Compound, Case, Method, Remark, Reverse barrier (from the adsorbed products) [eV]
"SiO2(101) (α-cristobalite, 4.9 single silanols/nm²)", "reaction O-SiCl3* + H2O + pyridine → O-SiCl2(OH)* + pyridine·HCl (co-reactant's ligand exchange; following O-H* + SiCl4 → O-SiCl3* + HCl; the grafted Si is bonded to one O of the surface), 1.63 nm² supercell", r2SCAN+rVV10, this method missed its lab check on barriers; a higher saddle may lie on the way; the saddle covers only a later part of the step; the saddle covers only part of the step, 0.66